Calculated properties

| Crystal | Space group | System | Theory | Remark | Result |
|---|---|---|---|---|---|
| polar orthorhombic (Pca21) HfO2 with La on 6.25% of the cation sites and Nb on 6.25% of the cation sites | - | (001) film at -2% biaxial strain, one quasi-random Hf28La2Nb2O64 cell, single domain, axis 1 the long one and 3 along the polarization as counted from fluorite | r2SCAN+rVV10 | not checked against measurements | piezoelectric constant e33 -0.99 C/m²; piezoelectric constant e31 -1.08 C/m²; piezoelectric constant e32 -1.42 C/m²; piezoelectric constant e15 -0.04 C/m²; piezoelectric constant e24 0.88 C/m² |
| alpha-aluminum oxide | - | point defect Cu_Al, charge +1, spin 1/2, about C1 symmetry, nucleus: O with 3 Al at 1.87 to 1.99 Å and 1 Cu at 1.92 Å, 1.92 Å from the atom with the most spin | r2SCAN on HSE06 geometries | in a test radical the isotropic part was over 25% off the all-electron value | isotropic ¹⁷O hyperfine coupling a -38.7 MHz; axial ¹⁷O hyperfine coupling b (A∥ = a + 2b) -18.8 MHz |
| NH₂-covered Ir(211) | - | 1.09 nm² cell | r2SCAN+rVV10//rev-vdW-DF2 | at best metastable in rev-vdW-DF2; lies above a mixture of thinner and denser layers in rev-vdW-DF2 | mean formation energy per adsorbate (16.4 per nm², against NH3(g) and H2(g)) 0.34 eV |
| the gas-phase dissociative ionization e⁻ + Et2S2 → CH3CH2SSCH2CH2 + H⁺ + 2 e⁻ | - | parent molecule: diethyl disulfide | B2GP-PLYP-D3(BJ)//ωB97X-D3(BJ) | not checked against measurements | thermochemical threshold energy at 0 K 17.75 eV |
| neon–tungsten neutral-atom pair in isolation | - | lowest electronic state found, spin-unrestricted | scalar-relativistic CCSD(T) | unlike r2SCAN's | net number of unpaired spins (2 Å apart) 4; net number of unpaired spins (2.2 Å apart) 4 |
| the aqueous cleavage of the Mo-O bond of MoO2(OH)-OMoO2OH (a cluster model of MoO3) by two HF | - | 3 further explicit waters, etchant at 1 mol/L, its parts already together, a path on which the metal first binds the new group | LC-ωPBE-D3(BJ)/SMD//B3LYP-D4 | this method missed its lab check; includes the metal's uptake of water; the metal may hold too few waters; forms with a further bridge, which can be much lower, were left out | Gibbs energy of the reactant complex relative to the separated reactants (25 °C) 25.5 kJ/mol; Gibbs energy of the first transition state relative to the separated reactants (Mo-F forms, 25 °C) 36.9 kJ/mol; Gibbs energy of the first intermediate relative to the separated reactants (with the bond whole and a new group other than water on the metal, 25 °C) -2.8 kJ/mol; Gibbs energy of the second transition state relative to the separated reactants (Mo-F forms and H transfer, 25 °C) 4.5 kJ/mol; Gibbs energy of the second intermediate relative to the separated reactants (with the bond whole and a new group other than water on the metal, 25 °C) -21.4 kJ/mol; Gibbs energy of the third transition state relative to the separated reactants (H transfer, 25 °C) -11.6 kJ/mol |
| beta-Si3N4 | P63/m | interstitial Ir, net spin 0 μB at charge +3 and 1 μB at charge +2 | r²SCAN | this method missed its lab check | transition level above valence band (+3/+2) 0.00 eV; transition level below conduction band (+3/+2) 4.98 eV |
| SiO₂/4H-SiC(112̄0) | - | C atom (bonded to 1 O at 1.47 Å and 3 Si at 1.88 to 1.93 Å; 0.6 Å into the 4H-SiC from the interface) in a stack | HSE06 ΔSCF | atoms' shifts narrowly missed their lab check; one small model of the interface | core-level C 1s binding-energy shift (relative to the mean line inside the 4H-SiC) 1.65 eV |